Relaxed structures from a DFT study of these cases:
- H2 adsorbed on a full inhibitor layer of butyltrihydroxysilane (bound by Si(nBu)(OH)3 + OH* → SiC4H11O3* + H2O; 3.6 per nm²) on amorphous Al2O3 with 7.2 OH per nm²
- the reaction C4H11O3Si* + H2 → Si(nBu)(OH)3 + H* at a full inhibitor layer of butyltrihydroxysilane (bound by Si(nBu)(OH)3 + OH* → SiC4H11O3* + H2O; 3.6 per nm²) on amorphous Al2O3 with 7.2 OH per nm²

They can include metastable forms and reference structures, such as a clean host or a free molecule. Learned potentials proposed many of the starting structures, and made any amorphous part.

A slab (Al36C16H56O69Si4), relaxed in r2SCAN+rVV10 with the first 52 atoms held:
181
Lattice="10.3634 0 0 -0.0736 10.699 0 0 0 32.5" pbc="T T F"
H 0.559 4.656 6
H 9.607 0.713 6.199
H 5.632 10.403 6.731
O 0.467 5.129 6.829
O 9.748 10.666 6.761
H 9.216 6.821 7.071
O 5.081 10.394 7.52
H 5.85 3.325 7.611
H 1.074 0.032 7.696
O 8.667 6.339 7.703
O 9.895 2.857 7.856
O 7.309 9.059 7.923
O 7.394 1.112 8.008
O 5.21 2.731 8.013
O 2.407 3.369 8.13
Al 9.449 4.684 8.081
Al 1.776 5.05 8.104
O 2.843 6.349 8.106
Al 8.641 10.293 8.097
O 1.708 0.529 8.281
Al 1.059 2.227 8.485
Al 5.694 1.061 8.626
O 7.882 4.029 8.639
O 9.609 8.793 8.656
Al 8.473 2.212 8.85
Al 5.698 9.097 8.78
Al 8.071 7.672 8.858
O 3.776 9.044 9.201
Al 3.864 3.176 9.336
O 0.419 4.942 9.326
O 9.387 0.712 9.424
Al 3.141 7.388 9.432
O 4.031 1.361 9.509
O 6.329 7.542 9.528
Al 2.936 10.63 9.5
O 5.972 10.427 9.972
Al 6.879 4.149 10.114
O 0.801 2.328 10.245
O 5.134 4.168 10.174
Al 10.305 8.272 10.16
O 1.593 7.613 10.329
O 9.011 7.104 10.36
O 7.605 2.534 10.503
O 2.728 4.054 10.619
Al 0.226 0.58 10.739
O 4.096 6.629 10.674
Al 0.954 4.024 10.781
O 1.936 10.629 10.955
O 7.274 5.504 11.122
Al 5.875 6.843 11.183
O 9.971 9.604 11.252
Al 4.009 4.947 11.604
Al 5.91 10.104 11.639
Al 8.881 5.955 11.727
O 10.045 4.564 11.95
Al 8.019 1.815 12.084
Al 1.985 7.257 12.083
O 9.743 1.327 12.187
O 6.399 8.437 12.205
O 4.398 10.507 12.477
O 6.894 0.548 12.579
O 2.483 5.641 12.576
O 5.231 5.985 12.621
O 4.519 3.562 12.745
O 0.262 7.414 12.663
Al 2.561 10.386 12.689
Al 10.097 9.117 12.901
O 2.729 8.524 13.064
O 7.651 3.114 13.19
O 2.308 1.435 13.293
O 0.883 10.225 13.527
O 8.597 5.943 13.559
Al 0.406 1.204 13.667
Al 3.502 2.583 13.802
Al 6.016 3.329 13.764
Al 9.642 4.387 13.802
Al 7.087 8.478 13.893
Al 5.338 0.226 14.015
O 8.83 8.617 13.991
O 0.295 2.92 14.265
Al 2.282 5.361 14.323
Al 5.139 6.136 14.325
O 5.07 1.899 14.463
O 0.564 5.499 14.527
Al 9.957 7.026 14.474
H 1.194 3.254 14.605
O 9.363 0.933 14.838
O 2.669 3.741 14.816
O 6.592 9.974 14.786
O 6.021 4.696 14.879
O 3.5 6.588 14.878
O 6.485 7.152 14.866
Al 2.829 8.34 14.937
O 3.818 10.028 14.87
O 0.991 8.05 15.174
Al 7.581 5.574 15.298
O 8.685 4.115 15.36
Al 8.075 0.021 15.603
Al 9.15 2.477 15.791
H 3.701 10.317 15.788
O 9.001 6.724 15.999
H 0.804 8.346 16.074
H 2.606 2.747 16.301
O 7.578 1.645 16.374
H 5.702 7.83 16.641
O 2.962 8.579 16.718
O 2.614 1.937 16.854
O 8.444 9.713 16.928
O 10.336 2.467 17.065
O 7.295 5.572 17.24
H 4.455 2.2 17.323
H 9.322 9.897 17.291
O 5.311 7.44 17.436
H 1.636 10.114 17.395
O 0.855 10.693 17.41
H 6.504 6.086 17.531
O 5.304 2.549 17.64
H 10.063 4.303 17.608
Si 8.83 6.257 17.565
Si 1.205 1.609 17.676
Si 6.648 1.671 17.771
H 6.921 10.182 17.864
O 6.22 0.08 17.955
Si 3.841 8.045 17.97
O 9.883 5.142 18.066
H 2.947 5.798 18.242
H 7.867 8.151 18.696
H 4.801 9.904 18.745
C 3.039 6.669 18.907
C 8.713 7.498 18.915
H 9.6 8.144 18.911
H 8.695 1.79 18.996
O 4.102 9.277 19.007
H 7.881 3.329 19.099
C 7.714 2.247 19.165
H 2.012 6.961 19.158
H 1.758 3.094 19.438
C 1.382 2.064 19.46
H 3.21 0.942 19.865
H 0.38 2.144 19.899
H 4.865 6.118 19.929
H 1.301 9.978 19.934
C 3.811 6.29 20.178
H 5.173 2.51 20.265
H 3.426 4.177 20.251
H 7.727 6.13 20.29
C 8.564 6.843 20.297
C 2.266 1.194 20.363
H 1.161 5.218 20.413
H 6.817 9.058 20.396
H 9.459 6.256 20.511
H 6.985 0.789 20.59
C 7.205 1.862 20.562
C 1.507 10.604 20.809
C 3.276 5.052 20.894
H 3.797 7.143 20.864
C 5.968 2.632 21.006
H 6.199 3.705 21.022
H 0.605 0.159 21.242
H 2.542 1.768 21.256
H 8.005 2.024 21.294
C 1.809 5.155 21.29
C 6.975 8.543 21.346
C 8.337 7.863 21.413
H 9.136 8.614 21.371
H 3.302 9.554 21.389
H 6.17 7.811 21.451
H 3.884 4.876 21.787
C 2.334 9.82 21.818
H 1.493 4.283 21.865
H 1.629 6.043 21.904
H 9.125 4.299 22.039
H 1.831 8.897 22.116
H 6.859 9.283 22.141
H 5.201 1.121 22.353
C 5.474 2.18 22.372
H 8.44 7.358 22.379
H 4.593 2.741 22.69
H 8.828 4.213 22.715
H 2.51 10.411 22.721
H 6.247 2.31 23.134

A slab (Al36C16H56O69Si4), relaxed in r2SCAN+rVV10 with the first 52 atoms held:
181
Lattice="10.3634 0 0 -0.0736 10.699 0 0 0 32.5" pbc="T T F"
H 0.559 4.656 6
H 9.607 0.713 6.199
H 5.632 10.403 6.731
O 0.467 5.129 6.829
O 9.748 10.666 6.761
H 9.216 6.821 7.071
O 5.081 10.394 7.52
H 5.85 3.325 7.611
H 1.074 0.032 7.696
O 8.667 6.339 7.703
O 9.895 2.857 7.856
O 7.309 9.059 7.923
O 7.394 1.112 8.008
O 5.21 2.731 8.013
O 2.407 3.369 8.13
Al 9.449 4.684 8.081
Al 1.776 5.05 8.104
O 2.843 6.349 8.106
Al 8.641 10.293 8.097
O 1.708 0.529 8.281
Al 1.059 2.227 8.485
Al 5.694 1.061 8.626
O 7.882 4.029 8.639
O 9.609 8.793 8.656
Al 8.473 2.212 8.85
Al 5.698 9.097 8.78
Al 8.071 7.672 8.858
O 3.776 9.044 9.201
Al 3.864 3.176 9.336
O 0.419 4.942 9.326
O 9.387 0.712 9.424
Al 3.141 7.388 9.432
O 4.031 1.361 9.509
O 6.329 7.542 9.528
Al 2.936 10.63 9.5
O 5.972 10.427 9.972
Al 6.879 4.149 10.114
O 0.801 2.328 10.245
O 5.134 4.168 10.174
Al 10.305 8.272 10.16
O 1.593 7.613 10.329
O 9.011 7.104 10.36
O 7.605 2.534 10.503
O 2.728 4.054 10.619
Al 0.226 0.58 10.739
O 4.096 6.629 10.674
Al 0.954 4.024 10.781
O 1.936 10.629 10.955
O 7.274 5.504 11.122
Al 5.875 6.843 11.183
O 9.971 9.604 11.252
Al 4.009 4.947 11.604
Al 5.912 10.101 11.637
Al 8.881 5.956 11.727
O 10.045 4.565 11.951
Al 8.018 1.815 12.084
Al 1.983 7.257 12.082
O 9.742 1.328 12.185
O 6.401 8.437 12.208
O 4.401 10.507 12.469
O 6.894 0.545 12.584
O 2.482 5.641 12.577
O 5.23 5.986 12.623
O 4.518 3.562 12.74
O 0.258 7.413 12.662
Al 2.566 10.386 12.692
Al 10.097 9.117 12.902
O 2.727 8.523 13.063
O 7.647 3.115 13.188
O 2.306 1.44 13.285
O 0.884 10.226 13.528
O 8.595 5.941 13.562
Al 0.408 1.206 13.662
Al 3.501 2.584 13.796
Al 6.014 3.332 13.759
Al 9.646 4.387 13.802
Al 7.084 8.481 13.898
Al 5.344 0.232 14.006
O 8.828 8.618 13.991
O 0.299 2.92 14.265
Al 2.281 5.364 14.323
Al 5.133 6.139 14.327
O 5.07 1.902 14.459
O 0.563 5.502 14.531
Al 9.952 7.027 14.476
H 1.199 3.253 14.604
O 9.361 0.932 14.829
O 2.672 3.744 14.813
O 3.799 10.049 14.847
O 6.59 9.977 14.798
O 6.017 4.696 14.876
O 3.494 6.596 14.879
O 6.481 7.153 14.868
Al 2.823 8.349 14.937
O 0.983 8.054 15.174
Al 7.579 5.569 15.291
O 8.689 4.11 15.361
Al 8.084 0.018 15.61
H 3.649 10.371 15.749
Al 9.164 2.473 15.79
O 8.99 6.725 15.998
H 0.777 8.393 16.054
H 2.636 2.713 16.276
O 7.602 1.638 16.396
H 5.669 7.76 16.638
O 2.957 8.616 16.713
O 2.631 1.872 16.781
O 8.49 9.711 16.926
O 0.003 2.44 17.05
O 7.29 5.551 17.228
H 4.473 2.094 17.287
H 9.379 9.898 17.263
H 1.656 10.069 17.34
O 5.248 7.361 17.414
O 0.875 10.651 17.373
H 6.486 6.035 17.531
Si 1.235 1.565 17.634
O 5.294 2.478 17.635
H 10.079 4.323 17.591
Si 8.815 6.253 17.562
Si 6.692 1.696 17.806
H 7.101 10.228 17.934
Si 3.832 8.07 17.967
O 6.387 0.098 18.102
O 9.89 5.154 18.055
H 2.086 6.397 18.434
H 7.825 8.143 18.672
H 4.943 9.89 18.705
H 3.961 4.93 18.75
C 8.642 7.467 18.929
H 8.738 2.147 18.99
H 7.717 3.559 19.009
C 2.932 6.816 18.99
H 9.54 8.092 19.008
O 4.196 9.314 18.954
C 7.705 2.471 19.144
C 1.453 2.018 19.414
H 1.856 3.038 19.384
C 3.786 5.663 19.545
H 3.271 0.882 19.817
H 4.781 6.024 19.839
H 2.492 7.38 19.822
H 0.457 2.121 19.863
H 1.381 9.914 19.866
H 5.156 2.428 20.236
H 7.497 6.108 20.175
C 2.326 1.134 20.313
C 8.373 6.764 20.27
H 6.934 9.246 20.38
H 9.217 6.113 20.514
C 7.26 2.119 20.573
H 2.057 4.923 20.584
H 7.209 1.03 20.686
C 1.562 10.543 20.745
C 3.137 4.993 20.758
H 5.985 3.817 20.893
H 3.503 3.968 20.859
C 5.918 2.724 20.964
H 5.985 7.959 21.109
H 0.649 0.092 21.155
H 2.596 1.698 21.214
C 6.87 8.587 21.248
H 8.023 2.463 21.281
C 8.126 7.741 21.42
H 3.344 9.487 21.364
H 9.002 8.392 21.527
C 2.372 9.769 21.775
H 0.346 3.604 21.939
H 3.097 6.795 21.979
C 3.402 5.748 22.054
H 1.855 8.857 22.084
H 6.696 9.218 22.121
H 4.469 5.735 22.293
H 5.344 1.231 22.424
C 5.48 2.314 22.363
H 8.053 7.17 22.351
H 4.535 2.784 22.644
H 0.183 3.778 22.643
H 2.541 10.372 22.671
H 2.866 5.305 22.895
H 6.227 2.598 23.108

A slab (Al36C16H54O69Si4), relaxed in r2SCAN+rVV10 with the first 52 atoms held:
179
Lattice="10.3634 0 0 -0.0736 10.699 0 0 0 32.5" pbc="T T F"
H 0.559 4.656 6
H 9.607 0.713 6.199
H 5.632 10.403 6.731
O 0.467 5.129 6.829
O 9.748 10.666 6.761
H 9.216 6.821 7.071
O 5.081 10.394 7.52
H 5.85 3.325 7.611
H 1.074 0.032 7.696
O 8.667 6.339 7.703
O 9.895 2.857 7.856
O 7.309 9.059 7.923
O 7.394 1.112 8.008
O 5.21 2.731 8.013
O 2.407 3.369 8.13
Al 9.449 4.684 8.081
Al 1.776 5.05 8.104
O 2.843 6.349 8.106
Al 8.641 10.293 8.097
O 1.708 0.529 8.281
Al 1.059 2.227 8.485
Al 5.694 1.061 8.626
O 7.882 4.029 8.639
O 9.609 8.793 8.656
Al 8.473 2.212 8.85
Al 5.698 9.097 8.78
Al 8.071 7.672 8.858
O 3.776 9.044 9.201
Al 3.864 3.176 9.336
O 0.419 4.942 9.326
O 9.387 0.712 9.424
Al 3.141 7.388 9.432
O 4.031 1.361 9.509
O 6.329 7.542 9.528
Al 2.936 10.63 9.5
O 5.972 10.427 9.972
Al 6.879 4.149 10.114
O 0.801 2.328 10.245
O 5.134 4.168 10.174
Al 10.305 8.272 10.16
O 1.593 7.613 10.329
O 9.011 7.104 10.36
O 7.605 2.534 10.503
O 2.728 4.054 10.619
Al 0.226 0.58 10.739
O 4.096 6.629 10.674
Al 0.954 4.024 10.781
O 1.936 10.629 10.955
O 7.274 5.504 11.122
Al 5.875 6.843 11.183
O 9.971 9.604 11.252
Al 4.009 4.947 11.604
Al 5.901 10.119 11.65
Al 8.882 5.951 11.723
O 10.041 4.558 11.946
Al 8.025 1.812 12.084
Al 1.986 7.259 12.082
O 9.752 1.331 12.189
O 6.382 8.444 12.209
O 4.397 10.505 12.53
O 6.915 0.538 12.583
O 2.478 5.64 12.565
O 5.235 5.973 12.613
O 4.525 3.551 12.75
O 0.258 7.413 12.65
Al 2.55 10.384 12.682
Al 10.095 9.117 12.898
O 2.727 8.53 13.068
O 7.662 3.114 13.194
O 2.318 1.423 13.31
O 0.879 10.226 13.523
O 8.592 5.934 13.554
Al 0.411 1.207 13.672
Al 3.511 2.575 13.814
Al 6.024 3.318 13.767
Al 9.634 4.374 13.798
Al 7.084 8.493 13.889
O 8.823 8.615 13.971
Al 5.32 0.199 14.08
O 0.304 2.921 14.272
Al 2.277 5.355 14.311
Al 5.143 6.128 14.313
Al 9.952 7.021 14.447
O 5.077 1.889 14.483
O 0.557 5.492 14.517
H 1.207 3.257 14.606
O 9.374 0.95 14.845
O 2.67 3.741 14.81
O 3.506 6.569 14.849
O 6.616 9.983 14.827
O 6.029 4.693 14.877
O 6.482 7.156 14.85
Al 2.816 8.308 14.941
O 3.87 9.943 14.982
O 0.971 8.044 15.138
Al 7.587 5.579 15.287
O 8.688 4.116 15.372
Al 8.113 0.025 15.632
Al 9.187 2.489 15.816
H 3.837 10.204 15.923
O 8.992 6.752 15.973
H 0.861 8.175 16.089
H 2.661 2.782 16.33
O 7.645 1.633 16.456
H 5.801 7.909 16.537
O 2.829 8.353 16.738
O 2.65 1.962 16.865
O 8.585 9.718 16.922
O 0.01 2.505 17.087
O 7.292 5.62 17.23
H 9.488 9.936 17.209
H 4.551 1.958 17.414
O 5.402 7.632 17.378
H 1.646 10.156 17.378
O 0.949 0.041 17.461
H 6.517 6.16 17.508
Si 8.828 6.322 17.546
H 10.113 4.406 17.573
Si 1.251 1.657 17.695
O 5.35 2.35 17.798
Si 6.833 1.736 17.922
Si 3.984 8.37 17.858
O 9.918 5.237 18.037
O 4.244 9.984 18.027
H 7.429 10.298 18.054
H 5.143 10.267 18.308
O 6.764 0.158 18.407
H 3.315 5.518 18.451
H 8.071 3.705 18.64
H 7.816 8.19 18.68
C 8.656 7.535 18.916
H 9.54 8.18 18.974
C 7.758 2.781 19.128
H 4.875 5.785 19.198
C 3.8 5.95 19.335
H 8.685 2.258 19.39
C 3.521 7.459 19.401
C 1.431 2.134 19.475
H 1.559 3.224 19.451
H 2.456 7.63 19.606
H 3.497 1.515 19.756
H 2.086 10.121 19.848
H 0.467 1.975 19.975
H 6.053 3.656 20.129
H 7.558 6.166 20.195
H 4.061 7.905 20.24
C 2.548 1.492 20.305
C 8.434 6.826 20.262
C 6.966 3.114 20.401
H 3.542 4.119 20.414
H 6.904 9.24 20.447
H 9.287 6.176 20.473
H 5.958 1.223 20.649
C 3.349 5.184 20.577
C 2.246 0.061 20.733
H 2.263 5.29 20.69
H 7.56 3.796 21.022
H 1.267 0.037 21.227
C 6.594 1.894 21.236
H 2.707 2.09 21.211
H 4.213 10.183 21.182
H 6.072 7.924 21.286
C 6.932 8.598 21.33
C 8.227 7.798 21.424
H 7.503 1.321 21.459
H 9.084 8.479 21.474
C 3.235 10.207 21.671
H 5.132 5.526 21.765
C 4.046 5.629 21.856
H 2.997 9.192 21.998
H 3.829 6.671 22.097
H 6.8 9.242 22.202
H 4.94 2.779 22.315
H 8.231 7.229 22.359
C 5.882 2.267 22.527
H 3.4 0.133 22.563
H 3.73 5.025 22.709
H 5.653 1.386 23.128
H 6.493 2.939 23.134

A slab (Al36C12H44O66Si3), relaxed in r2SCAN+rVV10 with the first 52 atoms held:
161
Lattice="10.3634 0 0 -0.0736 10.699 0 0 0 32.5" pbc="T T F"
H 0.559 4.656 6
H 9.607 0.713 6.199
H 5.632 10.403 6.731
O 0.467 5.129 6.829
O 9.748 10.666 6.761
H 9.216 6.821 7.071
O 5.081 10.394 7.52
H 5.85 3.325 7.611
H 1.074 0.032 7.696
O 8.667 6.339 7.703
O 9.895 2.857 7.856
O 7.309 9.059 7.923
O 7.394 1.112 8.008
O 5.21 2.731 8.013
O 2.407 3.369 8.13
Al 9.449 4.684 8.081
Al 1.776 5.05 8.104
O 2.843 6.349 8.106
Al 8.641 10.293 8.097
O 1.708 0.529 8.281
Al 1.059 2.227 8.485
Al 5.694 1.061 8.626
O 7.882 4.029 8.639
O 9.609 8.793 8.656
Al 8.473 2.212 8.85
Al 5.698 9.097 8.78
Al 8.071 7.672 8.858
O 3.776 9.044 9.201
Al 3.864 3.176 9.336
O 0.419 4.942 9.326
O 9.387 0.712 9.424
Al 3.141 7.388 9.432
O 4.031 1.361 9.509
O 6.329 7.542 9.528
Al 2.936 10.63 9.5
O 5.972 10.427 9.972
Al 6.879 4.149 10.114
O 0.801 2.328 10.245
O 5.134 4.168 10.174
Al 10.305 8.272 10.16
O 1.593 7.613 10.329
O 9.011 7.104 10.36
O 7.605 2.534 10.503
O 2.728 4.054 10.619
Al 0.226 0.58 10.739
O 4.096 6.629 10.674
Al 0.954 4.024 10.781
O 1.936 10.629 10.955
O 7.274 5.504 11.122
Al 5.875 6.843 11.183
O 9.971 9.604 11.252
Al 4.009 4.947 11.604
Al 5.913 10.119 11.646
Al 8.881 5.942 11.727
O 10.054 4.564 11.963
Al 8.035 1.815 12.078
Al 1.994 7.27 12.089
O 9.763 1.34 12.194
O 6.397 8.429 12.181
O 4.409 10.504 12.514
O 6.944 0.529 12.563
O 2.48 5.652 12.574
O 5.236 5.976 12.612
O 4.514 3.554 12.729
O 0.271 7.431 12.687
Al 2.56 10.391 12.687
Al 10.096 9.132 12.903
O 2.734 8.536 13.08
O 7.647 3.117 13.172
O 2.327 1.423 13.311
O 0.879 10.236 13.535
O 8.611 5.943 13.574
Al 0.422 1.23 13.681
Al 6.011 3.314 13.73
Al 3.507 2.589 13.816
Al 9.673 4.365 13.827
Al 7.077 8.464 13.852
O 8.825 8.636 14
Al 5.317 0.207 14.074
O 0.336 2.927 14.31
Al 2.286 5.353 14.321
Al 5.132 6.123 14.31
O 5.083 1.898 14.453
Al 9.984 7.031 14.477
H 1.265 3.259 14.638
O 0.567 5.508 14.553
O 2.663 3.742 14.793
O 6.493 7.135 14.837
O 6.597 9.942 14.756
O 9.385 0.952 14.856
O 6.006 4.678 14.855
O 3.509 6.582 14.862
O 3.838 9.997 14.941
Al 2.851 8.332 14.959
Al 7.57 5.555 15.237
O 1.01 8.063 15.207
O 8.654 4.092 15.35
Al 8.071 10.615 15.544
Al 9.087 2.449 15.87
H 3.83 10.252 15.878
O 9.006 6.773 16.024
H 0.851 8.321 16.124
O 7.594 1.428 16.449
H 8.705 8.617 16.547
H 5.772 7.819 16.631
O 3.03 8.46 16.748
O 8.615 9.546 16.783
H 10.037 2.587 17.147
O 7.247 5.563 17.155
H 2.088 5.633 17.302
O 5.285 0.674 17.437
H 6.461 6.116 17.418
O 5.406 7.379 17.414
H 3.691 4.939 17.463
H 9.944 4.25 17.59
Si 8.759 6.212 17.557
Si 6.755 1.257 17.888
C 2.827 5.295 18.039
Si 3.918 7.922 17.956
H 4.835 10.696 18.036
H 1.77 3.432 18.11
O 9.786 5.087 18.062
H 5.922 3.483 18.323
H 7.959 10.203 18.276
H 7.649 3.409 18.519
H 7.714 8.074 18.69
O 7.518 0.146 18.81
C 6.722 2.88 18.763
C 2.224 4.128 18.822
C 3.226 6.495 18.912
C 8.545 7.41 18.939
O 4.209 9.24 18.925
H 3.968 2.872 19.064
H 9.425 8.051 19.058
H 1.405 4.509 19.438
H 2.353 6.84 19.48
H 4.832 9.097 19.646
C 3.218 3.366 19.683
H 3.968 6.191 19.663
H 7.408 5.966 20.097
C 8.251 6.655 20.248
H 2.716 2.592 20.267
C 6.594 2.81 20.295
H 3.737 4.019 20.389
H 6.756 9.108 20.432
H 9.109 6.026 20.501
H 8.362 1.628 20.606
H 5.877 2.037 20.597
H 8.625 3.359 20.703
H 6.18 3.754 20.667
C 7.93 2.558 20.985
H 5.807 7.71 21.021
C 6.647 8.38 21.24
C 7.927 7.573 21.425
H 8.766 8.257 21.592
H 6.396 8.937 22.145
H 7.841 6.959 22.327
C 7.797 2.497 22.499
H 7.123 1.69 22.799
H 7.388 3.429 22.897
H 8.76 2.32 22.981
